Simulation summary

Sb4CuNiC2S4 [Cm] was studied in GGA-PBEsol, where its formation energy equals 0.3 eV atom⁻¹.
Within rVV10, WHfTe3S [Cm] is found to have a formation energy of -0.4 eV atom⁻¹.
K2SrZn2S4 [C2/m] was studied in r2SCAN meta-GGA, where its formation energy equals -1.5 eV atom⁻¹.
Ta3VPt8Ni4 [I222] was studied in HSE06 hybrid DFT (remark: doubtful: it includes the strain energy of another functional's geometry), where its formation energy equals -0.7 eV atom⁻¹.